Simulation summary

Compound, Symmetry, System, Functional, Remark, Result
ordered Mg0.25Zn0.75Se, "P-43m, cubic", "sodium substitutional on zinc (Na(Zn)), ordered alloy", DD-RSH-CAM, a lower state may be missing; a charge may not be stable; this method missed its lab check on levels, emission linewidth at 300 K for electron capture by the 0 charge state 0.37 eV
amorphous InGaZnO4 of low density (5.53 g/cm³), -, "O atom (bonded to 3 In and 1 Zn; 3.16 Å from the defect) at an O vacancy holding two H (charge 0; as two H on metals; the missing O was bonded to 3 In and 1 Ga; nearest metals Ga at 1.9 Å, In at 2.3 Å, In at 2.4 Å, In at 2.8 Å and Zn at 3.3 Å)", HSE06 on r²SCAN geometries, such values missed their lab check; a learned potential made the glass; includes a lasting rearrangement of the glass, ¹⁷O quadrupolar coupling constant C_Q -1.85 MHz
sublimation 1/2 In2(C8H18As)2(Et)4(s) → InAsC12H28(g) (C8H18As has SMILES CC(C)(C)[As-]C(C)(C)C), -, P2/c molecular crystal with 2 formula units in the primitive unit cell, r²SCAN-D4//rev-vdW-DF2, the same calculation in rev-vdW-DF2 missed its lab check on differences between like compounds, sublimation enthalpy ΔH_sub at 298 K 158.1 kJ mol⁻¹
Aurivillius-phase SrBi2Ta2O9, "Cmc2_1, orthorhombic", zinc substitutional on bismuth (Zn(Bi)), DFT-HSE06, a further charge may be stable; not checked against measurements, highest stable charge q 2 e; q_min (lowest stable charge state) -1 e
beta-Ga2O3, C2/m, "Li on Ga's site next to Zr on Ga's site, charge 0, spin 1/2, on the Ga site with 4 O at a mean 1.84 Å and the Ga site with 6 O at a mean 2.00 Å, about C1 symmetry, nucleus: O with 3 Ga at 1.85 to 2.00 Å, 2.49 Å from the atom with the most spin", DFT-HSE06, -, smallest-magnitude principal value of the ¹⁷O hyperfine tensor -10.9 MHz; intermediate-magnitude principal value of the ¹⁷O hyperfine tensor -11.0 MHz; ¹⁷O principal hyperfine coupling constant (largest in magnitude) -81.7 MHz; A_iso^core(¹⁷O) 19.9 MHz
B1 ZrN, -, "vacancy–nickel defect pair (V(Zr)–Ni(Zr)), most stable configuration on the diffusion path", DFT-PBEsol, a rival form or path lies close; not checked against measurements, "minimum principal component of the elastic dipole tensor (positive = expansive) -10.6 eV; second-largest principal component of the elastic dipole tensor (positive if the defect expands the lattice) -6.4 eV; elastic dipole tensor, max. principal value (> 0 for expansion) -2.5 eV"
the reaction Co(CO)4* → Co(CO)3* + CO* on Co/Si-terminated CoSi(100) precovered with 3.4 CO per nm², -, 1.17 nm² cell, optB88-vdW//rev-vdW-DF2, "the same calculation in rev-vdW-DF2 missed its lab check on clean surfaces' barriers; only an estimate, as no saddle converged; the clean surface's value is doubtful; the top lies below the separated reactants or products", "transition-state destabilisation relative to the clean surface, both energies referenced to the gas (positive = less stable) 0.06 eV"
amorphous oxide with a metal composition of In:Ga:Zn = 3:2:1, -, "O atom (bonded to 3 In and 1 Ga; 3.94 Å from the defect) at interstitial H (charge -1; as a hydroxyl; nearest metals Ga at 2.4 Å, In at 2.8 Å, Zn at 2.9 Å, Zn at 3.0 Å and Ga at 3.6 Å)", LAK on r²SCAN geometries, "such values missed their lab check; a learned potential made the glass; it may ionize in a larger cell; metals trap two of the electrons, and in HSE06 such forms are almost never as stable as charge +1; includes a lasting rearrangement of the glass", ¹⁷O quadrupolar coupling constant C_Q -2.09 MHz
pre-reaction complex of the gas-phase ligand exchange HfH3I + SiH4 → HfH4 + SiH3I, -, singlet state, r²SCAN-D4//ωB97X-D3(BJ), not checked against measurements, ΔH(298 K) relative to separated reactants -35.9 kJ mol⁻¹
V_Se near the a-Al2O3/1L-WSe2 interface, -, "1.5 Å from interface 2 on the monolayer WSe2 side, 3-fold W-coordinated site", HSE06+D3(BJ), one site in one model; this method missed its lab check, "Fermi-contact term A_iso for W-183, atom of highest spin density, q = -1 -16.7 MHz"
non-crystalline Ga-Zn oxide of metal composition Ga:Zn = 2:1, -, "O atom (bonded to 3 Ga; to 2 Ga without the defect; 3.33 Å from the defect) at interstitial H (charge -1; as a hydroxyl; nearest metals Ga at 2.5 Å, Ga at 2.7 Å, Ga at 3.1 Å, Ga at 3.3 Å and Ga at 3.3 Å)", DFT-r2SCAN, "not checked against measurements; a learned potential made the glass; metals trap two of the electrons; includes a lasting rearrangement of the glass; without the cell's charged background, about 0.2 eV higher per unit of positive charge; with the core hole its sign may differ", "ΔEB(O 1s, initial state) with respect to the pristine-film O average 0.15 eV; O 1s binding energy shift in the initial-state approximation, relative to the same atom without the defect 0.61 eV"
the gas-phase dissociative electron attachment e⁻ + SiMe3(CF3) → SiMe3 + CF3⁻, -, -, CCSD(T)//ωB97X-D3(BJ), not checked against measurements, 0 K thermochemical threshold energy 2.29 eV
pristine RuO2(110), -, "ordered monolayer of the alcohol C4H10O (R-OH → RO* + H*, R = butyl, H* on a surface anion), surface density 5.1 molecules per nm², 2 in each cell", rev-vdW-DF2, "this kind of calculation missed its lab check; r2SCAN+rVV10's magnetism here may be an artefact; such tilts were far too large; protons moved, so the layer isn't quite the equation's product; without spin, though the layer may be magnetic", mean chain tilt from the substrate normal 23 deg
ordered ZnSe0.25S0.75, "P-43m, cubic", "sodium substitutional on zinc (Na(Zn)), ordered alloy", DFT-r2SCAN, -, minimum Na–S interatomic distance in charge state 0 2.55 Å; off-centre displacement of the Na atom at charge 0 0.05 Å
bare β-Si3N4(0001), -, "surface N atom (bonded to 3 Si, and to Ti of the adsorbate; 0.1 Å below the adsorbate-free surface's top heavy atom) beside intact adsorbed Ti(NMe2)4, coverage 0.67 per nm²", r²SCAN on r²SCAN+rVV10 geometries, "the surface is metastable, as it has a lower form; at best metastable, as a reacted form is lower", ground-state Bader charge of N -2.17 e; Bader charge of N with the core hole (hole charge included) -1.70 e
"bare Ge(100), with buckled dimers (p(2×2))", -, "band of the C-H stretch of CH2 bonded to C and N (the lower in wavenumber of 2 such; one mode per cell) at the reacting site after the step Hf(NEtMe)4 → Hf(NEtMe)3* + NEtMe*, 1.3 nm² cell", DFT-PBEsol, "not checked against measurements; another conformer than in r2SCAN+rVV10; the product may have lower forms; rough, from few k-points", IR intensity per cell summed over both in-plane directions 120 km/mol
clean InAs(110) surface, -, "C atom (in C2H5; bonded to 2 H and C, and to In of the surface) of the adsorbed product of the step ZnEt2 → ZnEt* + Et*, adsorbed at a surface density of 0.64 × 10¹⁴ per cm²", PBEsol ΔSCF on r²SCAN+rVV10 geometries, "its lab check passed, but had no case like this; the product may have lower forms", binding energy Eb of the carbon 1s level with respect to the vacuum level of the surface without adsorbates (calibrated to one measured line) 288.10 eV
InN(10-10) clean surface, -, "reaction AlCl3(g) → AlCl2* + Cl* (dissociative adsorption; AlCl2 goes to the N atom and Cl to the In atom) at two top atoms that face each other across a trough (bare In and bare N), 1.61 nm² surface cell", rev-vdW-DF2//r²SCAN+rVV10, not checked against measurements, ΔE_ads before reaction (negative if bound) -3.36 eV; energy change on going from the separated reactants to the product -3.52 eV
intermediate of the gas-phase ligand exchange Ti(N(CH3)2)3Cp + AlH3 → TiH(N(CH3)2)3 + AlH2Cp, -, "singlet state, after bond formation but before bond cleavage", r²SCAN-D4//ωB97X-D3(BJ), not checked against measurements, ΔH(298 K) relative to separated reactants -32.4 kJ mol⁻¹
ordered Hf0.5Zr0.5O2, "Pc, monoclinic", "vacancy–tungsten defect pair (V(Zr)–W(Hf)), polar orthorhombic phase, Hf and Zr in alternate (001) planes, charge -3, spin 1/2, about C1 symmetry, nucleus: Zr with 7 O at 2.04 to 2.25 Å, 3.47 Å from the atom with the most spin", PBEsol on HSE06 geometries, hardly checked against measurements for such a metal; the isotropic part is numerically unsure by about 3 MHz; the isotropic part lacks core polarization, a_iso(⁹¹Zr) -16.3 MHz
CN on Ir(100), -, surface cell area 1.19 nm², r²SCAN+rVV10//rev-vdW-DF2, -, "average formation energy ΔE_form per adsorbed species at 0.8 adsorbates/nm², with gaseous CH4, NH3 and H2 as references 1.71 eV; average formation energy ΔE_form per adsorbed species at 3.4 adsorbates/nm², with gaseous CH4, NH3 and H2 as references 1.73 eV; average formation energy ΔE_form per adsorbed species at 5.0 adsorbates/nm², with gaseous CH4, NH3 and H2 as references 1.86 eV; average formation energy ΔE_form per adsorbed species at 6.7 adsorbates/nm², with gaseous CH4, NH3 and H2 as references 2.03 eV; average formation energy ΔE_form per adsorbed species at 7.6 adsorbates/nm², with gaseous CH4, NH3 and H2 as references 2.23 eV; average formation energy ΔE_form per adsorbed species at 8.4 adsorbates/nm², with gaseous CH4, NH3 and H2 as references 2.38 eV"
Si0.5Ge0.5(100)-(2×1) with the dangling bond of every dimer atom saturated by one Cl, -, "surface Si atom (bonded to Cl and 2 Ge, and to N of the adsorbate; 1.9 Å below the adsorbate-free surface's top heavy atom) beside reacted NF3 (split into FN (on Ge and Si), F (on Si) and F (on Ge)), adsorbed at a surface density of 0.82 × 10¹⁴ per cm²", PBEsol ΔSCF on r²SCAN+rVV10 geometries, one random arrangement of the alloy; other products may be lower, binding energy Eb of the silicon 2p3/2 level with respect to the vacuum level of the surface without adsorbates (calibrated to one measured line) 106.36 eV; XPS chemical shift of Si 2p3/2 from the substrate component 0.99 eV
one Zr atom on defect-free freestanding single-layer InSe, -, -, r²SCAN+rVV10, "not checked against measurements; may not be converged; a trap on the path costs more to leave; the highest hop lies on one face, not in the crossing; this method shows no barrier at that structure", barrier to cross the sheet from its landing position -0.05 eV
GaSb, "F-43m, cubic", "primary Sb recoil, struck atom bonded to 4 Ga, 11.9 eV transferred, single event, 144 atoms per cell, 0 K, initial momentum along [0.32 -0.48 1], 26° off the direction to a bonded atom, Ga lying 2.4 Å downrange at a lateral offset of 1.2 Å", r²SCAN molecular dynamics, -, ΔE_pot at 7.81 fs (relative to the pristine crystal) 0.61 eV; ΔE_pot at 10.47 fs (relative to the pristine crystal) 1.13 eV; ΔE_pot at 16.02 fs (relative to the pristine crystal) 2.64 eV; ΔE_pot at 25.61 fs (relative to the pristine crystal) 4.72 eV; ΔE_pot at 33.56 fs (relative to the pristine crystal) 4.36 eV; ΔE_pot at 52.68 fs (relative to the pristine crystal) 4.51 eV
free-standing wurtzite (P6_3mc) AlN(0001) slab with 6 cation layers, -, "2×2 cell, with 1 × (F⁻ added on the positive face and H⁺ added on the negative face) per 33 Å² cell, faces named by its polarization as cut", r²SCAN+rVV10, "not checked against measurements; the film left that phase as it relaxed, and what it became depends on the search", effective coordination number (ECoN) of cation layer 1 from the positive polar face 3.5; effective coordination number (ECoN) of cation layer 2 from the positive polar face 3.9; effective coordination number (ECoN) of cation layer 3 from the positive polar face 3.9; effective coordination number (ECoN) of cation layer 4 from the positive polar face 3.9; effective coordination number (ECoN) of cation layer 5 from the positive polar face 3.9; effective coordination number (ECoN) of cation layer 6 from the positive polar face 3.6
V_O near the amorphous-Al2O3/ZnO(11-20) interface, -, "4.2 Å inside amorphous Al2O3 from interface 1, site coordinated by 3 Al, Fermi level at the valence band maximum of ZnO, relative to O2 molecules", HISS, one site in one model; not checked against measurements, defect formation energy in charge state +1 2.68 eV; defect formation energy in charge state 0 6.90 eV
clean Mo(110), -, "band of the rock of CH2 bonded to C and Ru (mixed with the rock of CH3 bonded to C; C-C stretch of CH3 bonded to C; the higher in wavenumber of 2 such; one mode per cell) at the reacting site after the step Ru(dmbd)(CO)3 → Ru(dmbd)(CO)2* + CO* (dmbd = 2,3-dimethylbutadiene), cell area 1.1 nm²", DFT-PBEsol, not checked against measurements; the product may have lower forms, infrared intensity per cell for polarization perpendicular to the surface 0.2 km/mol
COOH adsorbed on Ru(10-15) precovered with 1.8 (Cp) per nm², -, 1.69 nm² cell, rev-vdW-DF2, this method missed its lab check on clean surfaces; the clean surface's cell may differ in width, ΔΔE_ads vs. clean surface (positive = weaker binding) -0.17 eV
self-trapped holes (a peroxide at charge +2) in amorphous Ga-Zn oxide (Ga:Zn = 1:2), -, average over sites at the VBM, DFT-HSE06, "a learned potential made the glass; not checked against measurements, and a related check on crystals missed", transition level (+2/0) below Ec 2.16 eV; transition level (+2/0) above Ev 0.57 eV
amorphous SiO2 surface at a coverage of 4.1 OH per nm², -, "surface O atom (bonded to H and Si, and to Ru of the adsorbate; donating an H bond to O; 1.6 Å below the adsorbate-free surface's top heavy atom) beside the adsorbed product of the step O-H* + O-Ru(EtCp)* → (O)2Ru* + EtCpH (earlier: Ru(EtCp)(dmpd) binds at O-H and loses dmpd as Hdmpd; dmpd = 2,4-dimethylpentadienyl), adsorbed at a surface density of 0.69 × 10¹⁴ per cm²", r²SCAN ΔSCF on r²SCAN+rVV10 geometries, "its lab check passed, but had no case like this; one small patch, and a learned potential made the glass; the surface is metastable, as it has a lower form; the product may have lower forms", "binding energy Eb of the oxygen 1s level with respect to the vacuum level of the surface without adsorbates (calibrated to one measured line) 538.40 eV; XPS chemical shift of O 1s from the substrate component 0.20 eV; initial-state contribution to the substrate-referenced oxygen 1s binding-energy shift 0.26 eV; O 1s XPS shift due to final-state effects, measured from the substrate's own peak -0.06 eV"
adsorbate-free (111) surface of CoSi2 with Si/Co/Si as its top three atomic layers, -, "N atom (in C2H6N; bonded to 2 C, and to Si of the surface) of reacted Ta(NMe2)5 (split into C8H24N4Ta (on Co and Si) and C2H6N (on Si)), adsorbed at a surface density of 0.91 × 10¹⁴ per cm²", r²SCAN ΔSCF on r²SCAN+rVV10 geometries, not checked against measurements; other products may be lower, "core-level N 1s binding-energy shift (relative to N bonded to 2 C and Ta in gaseous Ta(NMe2)5, a mean over 5 such atoms, after adding the adsorbate-free surface's work function) 0.42 eV; initial-state part of the N 1s shift (relative to N bonded to 2 C and Ta in gaseous Ta(NMe2)5, a mean over 5 such atoms, after adding the adsorbate-free surface's work function) 2.28 eV; final-state (screening) part of the N 1s shift (relative to N bonded to 2 C and Ta in gaseous Ta(NMe2)5, a mean over 5 such atoms, after adding the adsorbate-free surface's work function) -1.86 eV"
ordered Mg0.5Zn0.5O, "Pmc2_1, orthorhombic", "manganese substitutional on magnesium (Mn(Mg)), ordered alloy", DFT-HSE06, -, minimum Mn–O interatomic distance in charge state +2 1.76 Å; off-centre displacement of the Mn atom at charge +2 0.05 Å; minimum Mn–O interatomic distance in charge state +1 1.87 Å; off-centre displacement of the Mn atom at charge +1 0.07 Å; minimum Mn–O interatomic distance in charge state 0 2.03 Å; off-centre displacement of the Mn atom at charge 0 0.01 Å